At the DFT-PBEsol level, MnS2 (Pa-3) (-1.5% uniaxial strain along [111]) shows a magnetic moment per atom of 0.3 Bohr magnetons per atom.